First-principles data

| Formula | Space group | System | Theory | Theoretical minimum direct band gap [eV] |
|---|---|---|---|---|
| Cd3HgSTe3 | P3m1 | -1.5% uniaxial strain along [11-20] | r2SCAN meta-GGA | 0.186 |